Simulation summary

ωB97X-D3(BJ) predicts that the product complex of the gas-phase protolysis ScHCl2 + H2 → ScH2Cl + HCl (singlet) has a hydrogen–chlorine distance for the bond that the reaction forms of 1.30 Å and a H–Cl Mayer BO (bond made in the reaction) of 0.89.